DFT results

At the HISS level, an O vacancy near the interface of HfO2/SiO2 on Si(001) (model 2) (2.8 Å into amorphous SiO₂ from interface 3 (second SiO₂/HfO₂ interface), site bonded to 2 Si) (remark: one site in one model; shallow levels aren't counted) shows a single stable charge state over the full range of EF in the Si gap of 0.00 e.